{"compound": "ordered In0.75Ga0.25P", "space_group": "P-43m, #215", "method": "the study of doping limits (r²SCAN, against HSE06's band edges)", "upper limit of the Fermi level under n-type doping, measured down from the CBM [eV]": -0.61, "EF − EV at the p-type doping limit [eV]": -0.39}
{"compound": "Ti3CrCo2", "space_group": "P-3m1", "method": "r2SCAN", "volume per atom [Å³ per atom]": 13.4}
{"compound": "(103) Pa2Mo surface", "space_group": "I4/mmm, #139", "method": "r2SCAN", "E_vac − EF [eV]": 3.53}
{"compound": "Ta3Mo", "space_group": "Immm", "method": "r2SCAN", "equilibrium crystal shape (ECS) elongation": 1.01, "flatness of the Wulff construction": 1.02, "average surface energy of the equilibrium crystal shape [J/m²]": 2.83, "5 nm particle formation energy [eV/atom]": 0.269, "equilibrium morphology sphericity": 0.95}
{"compound": "Ba4Nb2O9", "space_group": "P63/m, #176", "method": "DD-r²SCANH with spin-orbit coupling", "offset of the lowest direct gap above the band gap computed with DD-r²SCANH [eV]": 0.00}
{"compound": "Pb15SnO16", "space_group": "Cm, #8", "method": "HSE06+D3", "calculated band gap in the presence of spin-orbit coupling [eV]": 2.38, "density [g/cm^3]": 9.84, "energy above the convex hull of competing phases [meV/atom]": 37}
{"compound": "Li2NiO3", "space_group": "C2/m", "method": "r²SCAN+U+rVV10", "minimum CB to CB+1 separation ΔE_min around the CBM [eV]": 0.06, "minimum directional electron effective mass [m_0]": 1.17, "maximum directional electron effective mass [m_0]": 3.62, "energy of the lowest opposite-spin conduction state above the conduction band minimum [eV]": 0.00, "vertical energy gap from the conduction band edge to the next band up [eV]": 0.42, "smallest energy separation to the next band among states near the valence band maximum [eV]": 0.11}
{"compound": "Zr8N5", "space_group": "P-4m2, #115", "system": "isolated W solute atom", "method": "r2SCAN", "enthalpy of solution of W [eV]": 1.73, "W solution enthalpy at saturation [eV]": 1.82, "W impurity relaxation volume Ω_rel [Å³]": -6.0}
{"compound": "kesterite Ag2ZnGeS4", "space_group": "I-4, #82", "method": "G0W0@r²SCAN (with r²SCAN's spin-orbit coupling added)", "calculated smallest direct gap from G0W0 with spin-orbit coupling [eV]": 2.20, "calculated difference between the direct and fundamental band gaps (G0W0+SOC) [eV]": 0.00}
{"compound": "NdCo4Sn6", "space_group": "I-42m", "method": "r²SCAN+rVV10", "density [g/cm^3]": 8.75, "energy above the convex hull of competing phases [meV/atom]": 36, "density of states at the Fermi level [per eV per atom]": 0.43}
{"compound": "(100) CaY2S4 surface", "space_group": "Pnma, #62", "method": "r2SCAN", "surface energy γ [J/m²]": 0.53}
{"compound": "(0001) Cs4ZnP2 surface", "space_group": "R-3m, #166", "method": "r2SCAN", "surface energy γ [J/m²]": 0.15}
{"compound": "InGaTe", "space_group": "Cmcm, #63", "method": "r²SCAN+rVV10", "shear modulus μ [GPa]": 16, "Young's modulus of elasticity [GPa]": 42}
{"compound": "Ba2Pd2Ge", "space_group": "Fdd2, #43", "method": "r²SCAN+rVV10", "volume per atom [Å³ per atom]": 25.7}
{"compound": "Bi2AsS2", "space_group": "C2/m", "system": "(20-1) surface", "method": "r²SCAN+rVV10", "χ (semilocal DFT) [eV]": 3.79, "depth of the valence band maximum below the vacuum level in semilocal DFT [eV]": 4.20}
{"compound": "PdAu7", "space_group": "Fm-3m", "method": "r²SCAN+rVV10", "shear modulus μ [GPa]": 28, "Young's modulus of elasticity [GPa]": 80}
{"compound": "(112) LaRuSn2 surface", "space_group": "Cmcm, #63", "method": "r2SCAN", "E_vac − EF [eV]": 3.62}
{"compound": "Ca2Al2O5", "space_group": "Ima2, #46", "method": "r2SCAN", "volume per atom [Å³ per atom]": 11.3}
{"compound": "Hf6P2N", "space_group": "C2/m, #12", "method": "r2SCAN", "volume per atom [Å³ per atom]": 17.0}
{"compound": "BaLaSi2", "space_group": "Cmcm", "system": "(010) surface", "method": "RPBE", "adsorption energy of atomic nitrogen at the GGA-RPBE level [eV]": -0.34}
{"compound": "Y6BiS3", "space_group": "P21/m, #11", "method": "r2SCAN", "density [g/cm^3]": 5.41, "energy above the convex hull of competing phases [meV/atom]": 65, "crystal binding energy relative to isolated atoms [eV/atom]": 5.12, "density of states at the Fermi level [per eV per atom]": 0.55}
{"compound": "cotunnite-type BaBr2", "method": "r2SCAN", "density [g/cm^3]": 4.76, "energy above the convex hull of competing phases [meV/atom]": -832, "crystal binding energy relative to isolated atoms [eV/atom]": 4.11, "experiment": "density = 4.781 g/cm³ (orthorhombic, 298 K), cohesive energy = 275.8 kcal/mol"}
{"compound": "(100) TlBiO3 surface", "space_group": "Pna21, #33", "method": "band alignment in G0W0 (on r²SCAN's bands)", "remark": "about 0.6 eV less on a face of like energy", "G₀W₀ ionisation potential (IP) [eV]": 6.90, "electron affinity χ of the lowest-energy surface from G_0W_0 [eV]": 4.57}
{"compound": "BiMoO4", "space_group": "P-1, #2", "method": "r2SCAN", "formation energy [eV/atom]": -1.77}
{"compound": "Cu16FeGa15Se24S8", "space_group": "P1", "method": "r2SCAN", "volume per atom [Å³ per atom]": 20.9}
{"compound": "(021) Rh6AgIn5 surface", "space_group": "Cmmm, #65", "method": "r2SCAN", "surface energy γ [J/m²]": 1.68}
{"compound": "Ba4Pd3Cu", "space_group": "Pmm2, #25", "method": "r2SCAN", "magnetic moment per atom [Bohr magnetons per atom]": 0.00}
{"compound": "(12-32) La2Au17 surface", "space_group": "R-3m, #166", "method": "r2SCAN", "surface energy γ [J/m²]": 0.88}
{"compound": "Ba3Nb4O12", "space_group": "P4/mmm, #123", "method": "r2SCAN", "formation energy [eV/atom]": -3.11}
{"compound": "(21-30) Hf3Cu4Si2 surface", "space_group": "P-62m, #189", "method": "r2SCAN", "surface energy γ [J/m²]": 2.25}
{"compound": "Nb3Cr3N", "space_group": "Fd-3m, #227", "method": "PBEsol", "volume per atom [Å³ per atom]": 13.1}
{"compound": "KCa7Sn4Se16", "space_group": "C2/m, #12", "method": "HSEsol", "magnetic moment per atom [Bohr magnetons per atom]": 0.00}